Computed values

K5AgO2Se [P4/mmm], +2% uniaxial strain along [001] / DFT-r2SCAN (remark: doubtful) / electron effective mass 0.63 m₀
WMo2S6, sheet, +4.5% biaxial strain in its plane / GFN1-xTB (tight binding) / electron effective mass 0.47 m₀
InAl3BAs5 [Cm, no. 8] / DFT-PBEsol / electron effective mass 0.39 m₀
Ca3PbSn2O9 [P-3m1, no. 164] / optPBE-vdW / electron effective mass 0.17 m₀
PF3 [Ama2, no. 40], under an applied pressure of 2 GPa / rev-vdW-DF2 (remark: doubtful) / electron effective mass 2.45 m₀
RhSi4O10 [P4/ncc] / BEEF-vdW (remark: doubtful) / electron effective mass 4.07 m₀
Sn4H8N2S2 [C2/c, no. 15], +2% (001) biaxial strain, out-of-plane dimension fixed / rVV10 / electron effective mass 0.62 m₀
TiZrO4 [C2/m], -1.5% uniaxial strain along [001] / DFT-r2SCAN (remark: doubtful) / electron effective mass 3.70 m₀
N-Nb2O5 [C2/m] / r2SCAN+rVV10 / electron effective mass 0.68 m₀; vs measured: Nb2O5 (α): electron mass 4 m_e (oxygen-deficient, n-type, Seebeck effect)
CsK2TlCl4 [P2/m], +1% biaxial strain in the (010) plane / DFT-PBEsol / electron effective mass 0.66 m₀
Ta2O5 [C2/m], -0.75% biaxial strain in the (010) plane / LAK / electron effective mass 0.75 m₀
PbGe2Cl6 [C2/m, no. 12], -3% axial strain in the [100] direction / LMBJ / electron effective mass 0.68 m₀
K2MoOCl5 [I4mm, no. 107], -1% axial strain in the [100] direction / DFT-r2SCAN (remark: doubtful) / electron effective mass 1.92 m₀
BaMg2P2O8 [P-3, no. 147], -3% (0001) biaxial strain / TASK / electron effective mass 0.55 m₀
NaCdI3 [R-3, no. 148], +1% (0001) biaxial strain / vdW-DF2 / electron effective mass 0.25 m₀
Au2Al2SeS3 [C2, no. 5], in the unit cell of Ag2Al2SeS3 / DFT-PBEsol / electron effective mass 0.32 m₀
Li2GeO3 [Imm2] / DFT-r2SCAN / electron effective mass 0.48 m₀
SbB3N4 [Cm, no. 8], in the unit cell of AlB3N4 / HLE17 / electron effective mass 0.66 m₀
Ag2AlInO4 [P2/m, no. 10] / TASK / electron effective mass 0.44 m₀
BaIn2O4 [R-3m, no. 166], [1-100]–[11-20] shear strain: +3.6% / r2SCAN+D3(BJ) / electron effective mass 0.41 m₀
Sc2O2Se [P-3m1, no. 164] / DFT-r2SCAN / electron effective mass 0.74 m₀
Rb2GeBr2I2 [I4/mmm, no. 139], +2% (001) biaxial strain, out-of-plane dimension fixed / DFT-HSE06 / electron effective mass 0.24 m₀
CsHI2 [I4/mcm, no. 140], under uniaxial strain of -1.5% in the [100] direction, other dimensions fixed / DFT-r2SCAN / electron effective mass 0.67 m₀
C16H48Ge4In2P2 [P-1, no. 2] / SOGGA / electron effective mass 0.51 m₀
β-O [R-3m] / r2SCAN+D3(BJ) (remark: doubtful) / electron effective mass 3.44 m₀
Sc2Al3BN6 [R3], +3% biaxial strain in the (0001) plane, other dimensions held / DFT-PBEsol / electron effective mass 1.52 m₀
Pb2GeTe3 [Immm, no. 71] / SOGGA (remark: doubtful: the gap is so narrow that the bands may be inverted) / electron effective mass 0.11 m₀
NO2 [P21/c, no. 14] / rev-vdW-DF2 (remark: doubtful) / electron effective mass 4.31 m₀
AuS2Cl [C2221, no. 20] / DFT (LDA) (remark: doubtful: it relaxed to a cell whose proportions differ from the given one's by over 8%) / electron effective mass 0.64 m₀
LiClF6 [R-3, no. 148] / DFT-PBEsol (remark: doubtful) / electron effective mass 4.77 m₀
InGaSSe [Pmn21, no. 31], -2% (001) biaxial strain / GLLB-SC / electron effective mass 0.34 m₀
In2Al3P5 [R3m, no. 160], -1.5% (10-10) biaxial strain / DFT-r2SCAN / electron effective mass 0.36 m₀